With DFT-r2SCAN, we obtain for Cu2GeTe3 (space group Imm2, No. 44) (+2% (010) biaxial strain) a maximum first-shell Cu–neighbour separation r_max of 2.588 angstrom and a strain component in the direction normal to (010) of -1.286 %.